Calculated properties

Q: What does DFT-HSE06 give for an O vacancy with added 2 H near the interface of amorphous Al2O3 on bixbyite In2O3(001) (0.1 Å into the amorphous Al2O3 from interface 1) (remark: one site in one model; a metastable level; this method missed its lab check)?
A: The (+1/0) charge-transition level measured from the valence-band top of bixbyite In2O3 is 1.14 eV.